Calculated properties

bare rutile SnO2(110), ordered monolayer of the amine C4H11N (R-NH2 → RNH2*, R = butyl), 4.66 molecules per nm², 2 per cell by rev-vdW-DF2 (remark: sensitive to the slab's thickness; not every molecule is bonded to the surface) -> number of gauche bonds in the tails 0 per cell, mean number of bonds to the surface 0.5 per molecule, bond length from the molecule's N to the surface's Sn 2.24 Å
O₂Ge-back-bonded Ge dangling bond near the GeO2/Ge(001) interface of model 2, 1.1 Å into the amorphous GeO2 from interface 1, total charge 0, reaction: Ge-H + H2O → Ge-OH + H2 by r2SCAN+rVV10 (remark: one path at one site in one model; an end point may not be fully relaxed; not checked against measurements) -> forward barrier 1.60 eV, reverse barrier 1.27 eV, reaction energy (final less initial state) 0.32 eV
gas-phase reaction Rh(CH2CHCH2)3 + HBr → Rh(CH2CHCH2)2Br + CH3CHCH2 by ωB97X-D3(BJ) -> activation entropy at 298 K and 1 bar (from separated reactants, singlet path) -151.9 J/(mol K), zero-point contribution to the activation enthalpy (from separated reactants, singlet path) 2.6 kJ/mol
amorphous In-Ga mixed oxide with a molar In-to-Ga ratio of 1:5, O atom (of a hydroxyl; neighbours Ga at 1.88 Å (which has 3 O), Ga at 1.90 Å (4 O); H at 1.013 Å; 1.01 Å from the defect) at an O vacancy holding two H (charge +2; as one H on metal and a hydroxyl; the missing O was bonded to 1 In and 2 Ga; nearest metals Ga at 1.8 Å, Ga at 1.9 Å, In at 2.5 Å, Ga at 3.2 Å and Ga at 3.6 Å) by LAK on r2SCAN geometries (remark: such values missed their lab check; a learned potential made the glass) -> quadrupole coupling C_Q of ¹⁷O 6.14 MHz, field-gradient asymmetry η 0.41
monoclinic ZrO2 (space group P2_1/c, No. 14), point defect In_Zr, charge 0, spin 1/2, about C1 symmetry, nucleus: Zr with 7 O at 2.09 to 2.20 Å, 2.09 Å from the atom with the most spin by DFT-HSE06 (remark: a lower, rearranged state exists; the isotropic part is numerically unsure by about 3 MHz; the isotropic part lacks core polarization) -> principal ⁹¹Zr hyperfine value (smallest in size) 11.4 MHz, principal ⁹¹Zr hyperfine value (middle in size) 12.9 MHz, principal ⁹¹Zr hyperfine value (largest in size) 13.7 MHz
polar orthorhombic (Pca21) Hf0.5Zr0.5O2 with Al on 3.12% of the cation sites and H on 1.56% of the anion sites, stress-free, one quasi-random Zr16Hf15AlO63H cell by DFT-r2SCAN (remark: not checked against measurements) -> Hill bulk modulus 207 GPa, Hill shear modulus 108 GPa
wurtzite ZnO (space group P63mc), Cr on Zn's site, charge +1, spin 3/2, about Cs symmetry, nucleus: Zn with 4 O at 1.95 to 2.05 Å, 3.21 Å from the atom with the most spin by DFT-HSE06 (remark: the isotropic part lacks core polarization) -> principal ⁶⁷Zn hyperfine value (smallest in size) 1.21 MHz, principal ⁶⁷Zn hyperfine value (middle in size) 1.24 MHz, principal ⁶⁷Zn hyperfine value (largest in size) 1.77 MHz
cluster of 5 indium atoms on hydroxylated monoclinic HfO2(-111) with 2.3 terminal OH per nm² and 2.3 bridging OH per nm², minimum-energy configuration found, non-reacted with the surface by rev-vdW-DF2 (remark: the same calculation in r2SCAN+rVV10 missed its lab check) -> binding energy per atom against isolated adatoms (positive if bound) 0.36 eV, energy to detach one atom as an isolated adatom 0.63 eV, binding energy per atom against free atoms (positive if bound) 1.74 eV, energy to split into adsorbed clusters of 3 and 2 atoms 0.75 eV
amorphous In-Zn oxide (In:Zn = 1:3), O atom (bonded to 1 In and 2 Zn; to 1 In and 3 Zn without the defect; 3.05 Å from the defect) at an O vacancy (charge 0; the missing O was bonded to 1 In and 3 Zn; nearest metals Zn at 1.5 Å, Zn at 1.5 Å, In at 2.1 Å, Zn at 2.5 Å and Zn at 3.0 Å) by HSE06 on r2SCAN geometries (remark: such values missed their lab check; a learned potential made the glass; it may ionize in a larger cell) -> quadrupole coupling C_Q of ¹⁷O 3.72 MHz
reaction Ru(EtCp)2* + O* → Ru(cyclo[C(CHCH3)CHCHCHCH])(EtCp)* + OH* on Ru(10-11) by harmonic transition-state theory on optB88-vdW//rev-vdW-DF2 (remark: the same calculation in rev-vdW-DF2 missed its lab check on barriers; an adsorbate's ring lies on the surface, and has nearly left its metal; a lower path, on which other bonds change too, may exist; the barrier may be too low, as DFT didn't follow the whole path) -> log10 of the backward rate constant in s⁻¹ (300 °C, per site at unit coverages) -18.8
Rh_i in amorphous Sc2O3, in charge state -1, EF = (E_VBM + E_CBM)/2, averaged over the most favourable site per cell by DFT-r2SCAN (remark: not checked against measurements; a learned potential made the glass; the glass settled further in some cells) -> solution energy (against bulk Rh) 3.09 eV, solution energy (against a free Rh atom) -2.31 eV
CH adsorbed on the Rh (100) facet by r2SCAN+rVV10//rev-vdW-DF2 (remark: the same calculation in rev-vdW-DF2 missed its lab check) -> formation energy (against CH4(g) and H2(g)) 0.29 eV
zinc-blende AlAs (space group F-43m), Si on Al's site next to Te on As's site, charge 0, C3v symmetry, local vibrational mode: the 3rd highest of 3, in a phonon gap by PBEsol at r2SCAN's lattice (remark: its lab check passed, but had no case like this) -> harmonic wavenumber (64-site cell, one k-point) 238 cm-1
polar Pca2₁ phase of HfO2 with 12.5 cat.% Gd and compensating vacancies on 3.12% of O sites, (001) film, -2% biaxial strain, Hf28Gd4O62 SQS cell, homogeneous polarization switching with polar and spacer layers interchanged by DFT-r2SCAN (remark: not checked against measurements; includes an atom's hop to another site) -> switching barrier 58.7 meV per formula unit, energy of the reversed state relative to the start, with the dopants left in place 47.6 meV per formula unit, spontaneous polarization (half the charge switched along c) 45.7 μC/cm²
I adatom on Co/Si-terminated CoSi(100) with 4.3 PF3 per nm² preadsorbed, surface cell area 1.17 nm² by optB88-vdW//rev-vdW-DF2 (remark: the same calculation in rev-vdW-DF2 missed its lab check on clean surfaces) -> adsorption energy (negative if bound) -2.58 eV, change in adsorption energy from the clean surface (positive if weaker) 0.11 eV
Cu (space group Fm-3m, No. 225), brittle cleavage along a (100) sheet of Si solutes occupying Cu lattice sites, 1 Si per 4 primitive in-plane unit cells (planar density 3.92 × 10¹⁴ cm⁻²), electrically neutral cell, fracture plane between layers initially 1.79 Å apart by r2SCAN+rVV10 on r2SCAN geometries (remark: not checked against measurements) -> change in the rigid work of separation per Si atom (from the pure crystal's) -0.29 eV, peak traction (in rigid separation, estimated at r2SCAN's peak opening) 24.6 GPa, relative change in the peak traction (from the pure crystal's, estimated at r2SCAN's peak opening) -2.7 %
short-circuited RuO2(100)/Hf0.5Zr0.5O2(001)/RuO2(100) capacitor with a polar Pca2_1 film and O-terminated electrodes, 8 cation planes thick, ordered alloy, rutile RuO2 strained to fit the film, abrupt single-domain model, polarization counted from cubic fluorite, with 1/2 H added for each outermost cation at its top interface, polarized away from the top interface by PBEsol with a finer k-mesh on r2SCAN+rVV10 geometries (remark: not checked against measurements; an energy is sensitive to spin; the reference film became distorted at an interface; includes any change in the interface's reconstruction) -> energy change from the stoichiometric interface (relative to H2 at 0 K, uncorrected) -1.31 eV per H added
Zr substituting for one Mo atom at a depth of 4.6 Å in Mo(100) by r2SCAN+rVV10 on rescaled rev-vdW-DF2 geometries (remark: the same calculation in rev-vdW-DF2 missed its lab check on pure metals) -> substitution energy (Zr taken from solid Zr, Mo returned to solid Mo) 0.25 eV
wurtzite AlN (space group P63mc), Hf on Al's site next to Li on Al's site, charge 0, spin 1/2, about C1 symmetry, nucleus: Al with 4 N at 1.87 to 1.89 Å, 1.89 Å from the atom with the most spin, the higher in isotropic coupling's size of 2 such by DFT-HSE06 (remark: the isotropic part lacks core polarization) -> isotropic ²⁷Al hyperfine coupling a -28.9 MHz, axial ²⁷Al hyperfine coupling b (A∥ = a + 2b) 1.24 MHz
La2Si2O7 (amorphous), reaction Si-O + CH3OH → Si-OCH3 + H-O of one molecule with one Si-O bond, at one 1.62 Å bond picked for a low transition state, with the attacked Si bonded to 4 O, and the leaving O to 1 Si and 2 La at angles of 85° and 125° to the bond, at the transition state by r2SCAN+rVV10 (remark: a learned potential made the glass; other bonds change too) -> distance from the attacked Si to the leaving O 1.88 Å, distance from the attacked Si to the molecule's O 1.78 Å, distance from the molecule's O to the transferred H 1.93 Å, distance from the leaving O to the transferred H 0.98 Å
bare, unpassivated (110) GaAs, C atom (in C6H14N; bonded to 3 H and C; one of 4 alike) of the adsorbed product of the step SiH3(NiPr2) → SiH3* + NiPr2*, adsorbed at an areal density of 0.74/nm² by PBEsol ΔSCF on r2SCAN+rVV10 geometries (remark: its lab check passed, but had no case like this; the product may have lower forms) -> core-level C 1s binding energy (from the vacuum level of the adsorbate-free surface, calibrated to one measured line) 289.00 eV
reaction Zr(CH3NCH2)(N(CH3)2)* → Zr(N(CH3)2)* + CH3NCH2* on Al-terminated D023-ZrAl3(110) by r2SCAN+rVV10//rev-vdW-DF2 (remark: the same calculation in rev-vdW-DF2 missed its lab check) -> activation barrier from the adsorbed reactant 1.62 eV
adsorption of HBr on InP(100)-(2×2) with P–P dimers, each bonded to one H, coverage 0.72 per nm², reacted: split into Br (on In) and H (on P), 1 Br-H bond opened by HSE06-D3//r2SCAN+rVV10 (remark: not checked against measurements; other products may be lower) -> reactive adsorption energy from the gas (negative if exothermic) -1.32 eV
rutile GeO2 (space group P4_2/mnm, No. 136), point defect C_O, chemical potentials referenced to the elemental phases by DFT-HSE06 (remark: not checked against measurements) -> most stable charge with Fermi level in mid gap 2 e, formation energy with Fermi level at valence band top (charge +4) -0.04 eV, formation energy with Fermi level at valence band top (charge +2) 3.68 eV